Computed values

Calculations on a surface Al atom (bonded to 4 O; 2.4 Å below the adsorbate-free surface's top heavy atom) beside reacted InMe3 (split into C2H6In (on O) and CH3 (on Al)) on bare non-crystalline Al$_{2}$O$_{3}$ (surface coverage 0.90 nm⁻²) with r2SCAN+rVV10 (remark: one small patch, and a learned potential made the glass; other products may be lower) yield a shortest bond length Al-O of 1.74 Å and a longest bond length Al-O of 1.79 Å.